compound	case	theory	remark	result
gaseous MoCp(CO)3	name: tricarbonyl(cyclopentadienyl)molybdenum	binary-encounter-Bethe (BEB) theory on G0W0 levels//ωB97X-D3(BJ)	not checked against measurements	rate coefficient for ionization by electron impact (Maxwell–Boltzmann distribution, k_BT_e = 2 eV) 1.3e-15 m³/s; rate coefficient for ionization by electron impact (Maxwell–Boltzmann distribution, k_BT_e = 3 eV) 7.8e-15 m³/s; rate coefficient for ionization by electron impact (Maxwell–Boltzmann distribution, k_BT_e = 5 eV) 4.1e-14 m³/s; rate coefficient for ionization by electron impact (Maxwell–Boltzmann distribution, k_BT_e = 10 eV) 1.9e-13 m³/s
Mo substituting for Co at the coincidence interface of Si-terminated CoSi2(111) with two sheets of graphene	one solute atom per 1.10 nm², matched at 3:7 surface cells, rotated by 10.9°, graphene strained by 0.1% and 0.1%	r2SCAN+rVV10	the same calculation in r2SCAN missed its lab check; an idealized interface, with no sites tried inside the graphene; a lower, rearranged form isn't counted	Rice-Wang change in work of separation per solute atom, solute on the CoSi2 fracture surface (negative if embrittling) -0.03 eV; change in ideal work of separation per unit area on solute segregation, solute remaining on the CoSi2 surface 0.00 J m-2
the reaction Ir(CH2CHCH2)(CO)3* → Ir(CO)3* + CH2CHCH2* on Ir(211) precovered with 7.7 O per nm²	1.82 nm² cell	harmonic transition-state theory on r2SCAN+rVV10//rev-vdW-DF2	the same calculation in rev-vdW-DF2 missed its lab check on clean surfaces' barriers; the barrier may be too high, as the path starts above the reactants' lowest state; a lower path may have been missed; may be too fast, as any rise to the separated fragments isn't counted	log10 of the reactive sticking coefficient at 300 °C, neglecting site blocking by the layer 0.0
rock salt AlN with Be on 18.8% of the cation sites and compensating vacancies on 6.25% of the N sites	stress-free, one quasi-random Al39Be9N45 cell	r2SCAN meta-GGA	not checked against measurements	a-axis lattice constant 4.029 Å